{"compound": "YMgPd", "space_group": "#189", "method": "r²SCAN", "unit-cell edge length a [Å]": 7.456, "c [Å]": 4.047}
{"compound": "the gas-phase dissociative ionization e⁻ + HfMeF2 → HfMeF⁺ + F + 2 e⁻", "method": "PBE0-D3(BJ)//ωB97X-D3(BJ)", "remark": "not checked against measurements", "thermodynamic threshold (T = 0 K) [eV]": 13.60}
{"compound": "amorphous In-Ga-Zn-O (In:Ga:Zn = 1:4:1)", "system": "O atom (neighbours Ga at 1.86 Å (which has 4 O), Ga at 1.88 Å (3 O), Zn at 2.12 Å (4 O), Ga at 2.19 Å (5 O); 3.27 Å from the defect) at an O vacancy (charge +1; the missing O was bonded to 1 In and 3 Ga; nearest metals Ga at 1.8 Å, Ga at 2.1 Å, Ga at 2.5 Å, In at 2.5 Å and Ga at 3.2 Å)", "method": "LAK on r2SCAN geometries", "remark": "a learned potential made the glass; this form is never the stable one in HSE06", "l = 0 component of the spin population in the atom's PAW augmentation sphere [electrons]": 0.004, "l = 1 projected spin population in the atom's PAW augmentation sphere [electrons]": 0.044}
{"compound": "Rh₂Si", "space_group": "#62", "system": "off-stoichiometric, +0.2 at.% Si", "method": "r2SCAN + transition-state theory with r2SCAN vibrations", "remark": "this method missed its lab check on diffusion in compounds; a lower path may exist", "diffusion activation energy Q of Si along [100] for net transport, not tracer diffusion, at 300 °C [eV]": 1.57, "base-10 logarithm of the net-transport diffusion coefficient of silicon along [100], as distinct from its tracer value, in cm²/s at 100 °C": -26.5, "base-10 logarithm of the net-transport diffusion coefficient of silicon along [100], as distinct from its tracer value, in cm²/s at 300 °C": -19.0, "base-10 logarithm of the net-transport diffusion coefficient of silicon along [100], as distinct from its tracer value, in cm²/s at 400 °C": -16.9, "Arrhenius prefactor of the a-axis net-transport (non-tracer) diffusivity of Si [cm²/s]": 7e-06, "activation volume of the non-tracer, net-transport diffusivity of Si in the [100] direction [atomic volumes]": 0.84}
{"compound": "β-Ga2O3", "space_group": "C2/m", "system": "F on O's site next to N on O's site, charge +1, spin 1/2, on the O site with 3 Ga at a mean 1.91 Å and the O site with 3 Ga at a mean 1.87 Å, about C1 symmetry, nucleus: Ga with 1 N at 1.93 Å and 4 O at 1.94 to 2.08 Å, 1.93 Å from the atom with the most spin", "method": "PBEsol on HSE06 geometries", "remark": "the isotropic part lacks core polarization", "⁶⁹Ga isotropic hyperfine coupling [MHz]": -124, "dipolar hyperfine coupling T(⁶⁹Ga) (A∥ = A_iso + 2T) [MHz]": 1.91}
{"compound": "clean Ru(0001) vs. amorphous HfO₂ with 6.7 OH/nm²", "system": "initial uptake of tetrakis(tert-butoxo)hafnium after the inhibitor bis(dimethylamino)dimethylsilane (100 Pa; a full layer wherever it stays), 10 Pa precursor partial pressure", "method": "transition-state theory on r2SCAN+rVV10 (no better than guessing on published processes)", "remark": "this method missed its lab check on sticking probabilities; first steps on ideal surfaces, not a film's selectivity; one patch of a glass that a learned potential made; this approach missed its lab check on selectivity; uptake on HfO2 is rough; uptake on Ru(0001) may be too high", "log10 of the relative uptake rate on Ru(0001) versus HfO₂ at 150 °C": -4.6, "log10 of the relative uptake rate on Ru(0001) versus HfO₂ at 250 °C": -4.0, "log10 of the relative uptake rate on Ru(0001) versus HfO₂ at 350 °C": -3.5}
{"compound": "Cu (111), bare", "system": "reaction HfCpCl3 → Hf(C5H5)Cl2* + Cl* (HfCpCl3 = trichloro(cyclopentadienyl)hafnium), 0.88 nm² surface unit cell", "method": "r2SCAN+rVV10", "remark": "not checked against measurements", "energy of the adsorbed products relative to the separated reactants [eV]": -1.33}
{"compound": "amorphous HfO₂ surface bearing 6.7 OH groups per nm²", "system": "full inhibitor layer of imidazole (bound by imidazole + OH* → C3H3N2* + H2O), 1.19 nm² slab cell, inhibitor loading 3.3 molecules/nm²", "method": "HSE06-D3(BJ)//r2SCAN+rVV10", "remark": "r2SCAN+rVV10 missed its lab check on layers' densities and losses; one patch of a glass that a learned potential made; the full layer is unfavourable at 200 °C and 100 Pa", "average reaction energy per molecule [eV]": 0.15, "re-adsorption reaction energy of the least strongly bound molecule [eV]": 0.41}
{"compound": "amorphous SiO₂ slab bearing 4.1 OH per square nanometer of surface", "system": "loss peak (mostly the Si-O stretch of O bonded to Hf and Si) in the infrared difference spectrum (after less before, reacting groups only, field normal to the surface, 20 cm-1 line width) of the step O-H* + (O)2HfCl2* → (O)3HfCl* + HCl (earlier: HfCl4 binds at O-H and loses Cl as HCl, then the grafted group loses Cl as HCl to another O-H), 1.5 nm² supercell", "method": "r2SCAN+rVV10", "remark": "not checked against measurements; one small patch, and a learned potential made the glass; the product may have lower forms", "IIR lost per cell (one line of equal height) [km/mol]": 410}
{"compound": "gaseous LaO(OH)", "system": "name: hydroxooxolanthanum", "method": "ωB97M-V//ωB97X-D3(BJ)", "La-centred 6s character of the orbital holding the additional electron in the structurally relaxed anion [%]": 58, "La-centred 5d character of the orbital holding the additional electron in the structurally relaxed anion [%]": 5, "share of the attached electron's orbital in the relaxed anion not accounted for by the isolated atoms' occupied shells [%]": 35, "r_rms (added-electron orbital, anion at its optimized geometry) [Å]": 3.4}
{"compound": "the gas-phase ligand exchange HfF4 + BH3 → HfHF3 + BH2F", "method": "ωB97X-D3(BJ)", "entropy of reaction at 298 K and 1 bar [J/(mol K)]": 24.8, "vibrational zero-point term in ΔrH [kJ/mol]": 1.4}
{"compound": "IGZO", "space_group": "#10", "system": "rhodium incorporated on the gallium sublattice, row-ordered Ga/Zn, charge state +1, S = 1/2, approximate Cs symmetry", "method": "HSE", "total gallium spin population [electrons]": 0.02, "total indium spin population [electrons]": 0.00, "total oxygen spin population [electrons]": 0.32, "total rhodium spin population [electrons]": 0.65, "total zinc spin population [electrons]": 0.01}
{"compound": "amorphous In-Ga-Zn-O (In:Ga:Zn = 2:1:2)", "system": "O atom (neighbours Ga at 1.92 Å (which has 5 O), Ga at 2.05 Å (5 O), In at 2.40 Å (7 O), In at 2.44 Å (6 O)), quenched, defect-free, sample ID 1, 1 eV broadening applied, energy calibrant: measured ZnO peak", "method": "LAK with a full core hole on r2SCAN geometries", "remark": "not checked against measurements; a learned potential made the glass", "O K-edge XAS peak cross-section (1st of 2 peaks) [Mb]": 1.13, "peak absorption cross section at the oxygen K edge (2nd peak out of 2) [Mb]": 0.88}
{"compound": "reaction of Ni(tmeda)Cl₂* with Al(CH₃)₂* to form Ni(tmeda)Cl* and Al(CH₃)₂Cl* on Al/Ni-terminated NiAl(110)", "system": "tmeda: tetramethylethylenediamine", "method": "harmonic transition-state theory on RPBE//rev-vdW-DF2", "remark": "only an estimate, as no saddle converged; further bonds break past the saddle", "log10 of the forward rate constant in site⁻¹ s⁻¹ at 200 °C and unit coverages": 7.4, "log10 of the forward rate constant in site⁻¹ s⁻¹ at 300 °C and unit coverages": 8.1, "log10 of the forward rate constant in site⁻¹ s⁻¹ at 400 °C and unit coverages": 8.5, "log10 of the backward rate constant in site⁻¹ s⁻¹ at 300 °C and unit coverages": 2.4}
{"compound": "Rh(CO)₂ + Cl⁻ channel of DEA to gaseous RhCl(CO)₂", "method": "PBE0-D3(BJ)//ωB97X-D3(BJ)", "remark": "not checked against measurements", "thermodynamic threshold (T = 0 K) [eV]": 0.16}
{"compound": "hydroxyl-covered wurtzite-type ZnO(0001) bearing 5.6 bridge-bonded OH groups per square nanometer", "system": "S atom (in C2H5S; bonded to C, and to Zn of the surface; accepting an H bond from O) of reacted EtSH (split into C2H5S (on Zn) and H (on O)), adsorption density 0.92 nm⁻²", "method": "PBEsol ΔSCF on r2SCAN+rVV10 geometries", "remark": "its lab check passed, but had no case like this; the slab has an unscreened polarization field; the slab's own field lowers the top's lines by roughly 0.2 eV against the substrate's; other products may be lower", "EB(S 2p3/2) (adsorbate-free surface E_vac = 0, calibrated to one experimental line) [eV]": 165.15}
{"compound": "tetragonal (P42/nmc) phase of Hf₀.₅Zr₀.₅O₂ doped with Dy on 12.5% of cation sites, with 3.12% of the O sites vacant for charge compensation", "system": "σ = 0, single SQS configuration, Hf₁₄Zr₁₄Dy₄O₆₂", "method": "r2SCAN+rVV10", "remark": "this method missed its lab check; the tetragonal cell is distorted, and is tetragonal only on average; nearer to cubic than to tetragonal", "tr(ε^S)/3 (static, relative)": 29.7, "lowest principal static dielectric constant at constant strain": 25.1, "intermediate principal static dielectric constant (strain-clamped)": 31.1, "highest principal static relative permittivity at constant strain": 32.8}
{"compound": "bimolecular oxidative-addition reaction between Rh(CH₂CHCH₂)(CO)(g) and SiH₄(g) producing RhH(CH₂CHCH₂)(SiH₃)(CO)(g)", "method": "ωB97X-D3(BJ)", "remark": "the bond is only partly broken in the product", "entropy of reaction at 298 K and 1 bar [J/(mol K)]": -145.1, "vibrational zero-point term in ΔrH [kJ/mol]": 7.8}
{"compound": "near-interface Si dangling bond with two Si and one Ge back-bonds in the HfO₂/SiO₂/Si-strained Si₀.₅Ge₀.₅(001) stack", "system": "0.6 Å into the Si0.5Ge0.5 from interface 4, the lower (001) face of Si0.5Ge0.5 against SiO2, total charge 0, reaction: Si• + H2 → Si-H + H", "method": "r2SCAN+rVV10 + transition-state theory with a kT/h prefactor", "remark": "one path at one site in one model; the released atom ends up bonded, not free; the products have a lower arrangement; the same calculation in HSE06 missed its lab check", "log10(k_rev/s⁻¹) with zero-point energy correction at 125 °C": 5.4, "log10(k_rev/s⁻¹) with zero-point energy correction at 400 °C": 8.7}
{"compound": "gas-phase dissociative ionization e⁻ + Ru(dmpd) → Ru⁺ + dmpd + 2 e⁻", "system": "dmpd: 2,4-dimethylpentadienyl", "method": "PBE0-D3(BJ)//ωB97X-D3(BJ)", "remark": "not checked against measurements; an atom's spin-orbit lowering may be too small", "thermodynamic threshold (T = 0 K) [eV]": 10.19}
{"compound": "isolated system of one neutral technetium atom and one neutral hafnium atom", "system": "lowest state found, E(AB) − E(A) − E(B)", "method": "scalar-relativistic CCSD(T)", "remark": "not checked against measurements", "interaction energy at a separation of 0.4 Å [eV]": 7077.5, "interaction energy at a separation of 0.45 Å [eV]": 4948.4, "interaction energy at a separation of 0.5 Å [eV]": 3469.8, "interaction energy at a separation of 0.6 Å [eV]": 1818.3, "interaction energy at a separation of 0.7 Å [eV]": 1028.1, "interaction energy at a separation of 0.8 Å [eV]": 598.4}
{"compound": "tetragonal (P42/nmc) HfO2 with La on 12.5% of the cation sites, Ce on 6.25% of the cation sites and compensating vacancies on 3.12% of the O sites", "system": "stress-free, one quasi-random Hf26La4Ce2O62 cell", "method": "r²SCAN", "remark": "not checked against measurements; the tetragonal cell is distorted, and is tetragonal only on average; the cell is held, and may deform if free", "average high-frequency dielectric constant ε∞": 4.79}
{"compound": "hexagonal niobium diboride", "system": "r2SCAN-optimized geometry", "method": "LAK", "ballistic-limit conductance per cross-sectional area, current crossing the (0001) plane [×10¹⁵ S/m²]": 1.27, "ballistic-limit conductance per cross-sectional area, current crossing the (101̄0) plane [×10¹⁵ S/m²]": 1.25, "ballistic-limit conductance per cross-sectional area, current crossing the (112̄0) plane [×10¹⁵ S/m²]": 1.26, "ballistic-limit conductance per cross-sectional area, current crossing the (101̄1) plane [×10¹⁵ S/m²]": 1.25}
{"compound": "otherwise H-saturated Si(001)(2×1) containing SB steps without rebonding", "system": "reaction BH3(g) → BH2* + H* (dissociative adsorption) at two neighbouring atoms of a step's edge (bare Si and bare Si), surface cell area 4.73 nm²", "method": "r2SCAN+rVV10", "B–Si distance for the bond formed in the reaction, in the product [Å]": 1.95, "H–Si distance for the bond formed in the reaction, in the product [Å]": 1.49}
{"compound": "reaction Hhfac* → hfac* + H* on Al-terminated θ-CuAl2(001)", "system": "Hhfac: hexafluoroacetylacetone (enol), hfac: hexafluoroacetylacetonate", "method": "harmonic transition-state theory on rev-vdW-DF2", "remark": "this method missed its lab check on barriers; the surface itself rearranges", "log10 of the backward rate constant in site⁻¹ s⁻¹ at 300 °C and unit coverages": 1.3}
{"compound": "Ge-Ge cleavage by F⁻(aq) in SiGe modeled as the GeH(GeH₃)(SiH₃)-GeH₃ cluster", "system": "reactants plus 3 explicit H2O, etchant conc. 1 M, direct non-adduct route", "method": "ωB97M-V/C-PCM//B3LYP-D4", "remark": "this method missed its lab check; the change with temperature is unreliable; ωB97M-V's barriers for Ge and SiGe are far above those from measured etch rates", "decadic logarithm of the Eyring–Polanyi rate per bond in s⁻¹ at 80 °C with etchant at 1 mol dm⁻³": -12.2}
{"compound": "TiBr₄ adsorbate on the silicon-terminated (111) face of TiSi₂ in the C54 structure", "method": "rev-vdW-DF2", "remark": "some starts fell apart, so it may be short-lived", "ΔZPVE on adsorption [eV]": 0, "q_Bader(ads) [e]": -0.55, "work function change upon adsorption at one adsorbate per 1.36 nm² [eV]": 0.52, "highest unscaled harmonic adsorbate frequency ω_max [cm-1]": 298}
{"compound": "gas-phase dissociation InEtCl → InEt + Cl", "method": "PBE0-D3(BJ)//ωB97X-D3(BJ)", "remark": "not checked against measurements", "bond strength (BDE, 0 K) [eV]": 2.97}
{"compound": "alpha-silicon nitride", "system": "carbon incorporated on the silicon sublattice, Wyckoff 6c, CN = 4 (N), d_avg = 1.74 Å, μi = μi(elemental phase)", "method": "r2SCAN with HSE06 band edges", "remark": "not checked against measurements", "formation energy (EF = Eg/2) [eV]": 5.86, "defect charge state q (EF at midgap) [e]": 0.00}
{"compound": "CCCHCO adsorbed on W(110)", "method": "r2SCAN+rVV10//rev-vdW-DF2", "remark": "the same calculation in rev-vdW-DF2 missed its lab check", "formation energy relative to CH₄(g), H₂O(g) and H₂(g) [eV]": 3.41}
{"compound": "zircon-type hafnium silicate", "system": "manganese incorporated on the hafnium sublattice, most stable configuration of each charge state", "method": "r²SCAN", "remark": "the supercell may bias an open shell's anisotropy; not checked against measurements", "lowest eigenvalue of the elastic dipole tensor in charge state 0 (positive for lattice expansion) [eV]": -12.2, "second-largest principal component of the elastic dipole tensor for charge state 0 (positive if the defect expands the lattice) [eV]": -10.8, "maximum eigenvalue of the elastic dipole tensor Pij for q = 0 (positive = expansive) [eV]": 0.4}
{"compound": "gas-phase ion-pair formation e⁻ + C2HF3 → CF2=CH⁺ + F⁻ + e⁻", "system": "parent molecule: trifluoroethylene", "method": "PBE0-D3(BJ)//ωB97X-D3(BJ)", "remark": "not checked against measurements; a ground state's spin is unsure", "thermodynamic threshold (T = 0 K) [eV]": 11.95}